First-principles data

α-Al<sub>2</sub>O<sub>3</sub>, Ge<sub>i</sub> diffusion, path: the lowest for long-range travel, charge +4 by DFT-r2SCAN (remark: not checked against measurements) -> migration barrier 3.58 eV
diffusion of the interstitial H along the (211) twin boundary in θ-CuAl2 by DFT-r2SCAN (remark: not checked against measurements) -> migration barrier (along [01-1]) 0.58 eV, migration barrier (in the plane, perpendicular to [01-1]) 0.58 eV, migration barrier in the easiest direction minus the bulk's 0.48 eV, migration barrier in the easiest direction minus the bulk's, plus the segregation energy 0.36 eV
fcc Ag, Ru–vacancy pair moving on the Ag sublattice, path: the lowest for long-range travel by DFT-PBEsol -> migration barrier 1.45 eV
tetragonal Ru-Al compound Ru<sub>2</sub>Al<sub>3</sub> (space group I4/mmm), Al monovacancy (VAl) by RPBE (remark: the same calculation in r2SCAN missed its lab check on diffusion in compounds; uses lower magnetic states in which it wasn't relaxed) -> migration barrier (in the basal plane) 0.78 eV, activation energy of diffusion, formation plus migration (in the basal plane, stoichiometric crystal at 300 °C) 2.79 eV
tetragonal WSi<sub>2</sub> (tungsten silicide) (space group I4/mmm), Ni diffusion via vacancies, on the W sublattice, in a pair with one W vacancy by RPBE on r²SCAN geometries (remark: not checked against measurements; an upper bound; activation energies built on it missed their lab check) -> migration barrier (within the (001) plane) 6.32 eV, upper bound on the migration barrier (in all three dimensions) 6.71 eV, top of the highest hop in which the guest moves (above the lowest guest-vacancy pair) 2.68 eV
bixbyite In<sub>2</sub>O<sub>3</sub> (space group Ia-3), H<sub>i</sub> diffusion, path: the lowest for long-range travel, charge +1 by DFT-PBEsol (remark: not checked against measurements) -> migration barrier 0.67 eV, migration volume (positive if pressure raises the barrier) 1.6 Å³, slope of the migration barrier with tensile biaxial strain in the (001) plane (minimum over orientations) -52 meV/%, slope of the migration barrier with tensile biaxial strain in the (001) plane (maximum over orientations) 27 meV/%, slope of the migration barrier with tensile strain under uniaxial stress along [110] (minimum over orientations) -35 meV/%, slope of the migration barrier with tensile strain under uniaxial stress along [110] (maximum over orientations) 20 meV/%
zincblende InP, Na<sub>i</sub> diffusion, path: the lowest for long-range travel, charge +1 by DFT-r2SCAN -> migration barrier 0.90 eV
tetragonal Ta<sub>4</sub>N<sub>3</sub> (tantalum nitride) (space group I4/mmm), Ni<sub>i</sub> diffusion, ordered alloy by RPBE on r²SCAN geometries (remark: not checked against measurements; a lower path may be missing) -> migration barrier (within the (001) plane) 3.95 eV, upper bound on the migration barrier (in all three dimensions) 4.04 eV, solution energy at the highest saddle (against bulk Ni) 6.29 eV